DFT results

At the HSE06 level, orthorhombic Mn2CaO4 in Fddd shows a magnitude of the largest Mn magnetic moment within atomic spheres of 3.30 Bohr magnetons. As measured, Mn2CaO4 (orthorhombic, Pbcm) has an ordered moment of 3.6 μB (for Mn, 4.2 K).

At the r2SCAN level, cubic Ga6Pd7Mg4 in Im-3m shows a position of the reflectivity dip of 400 nm and a reflectance at the dip of 53 %.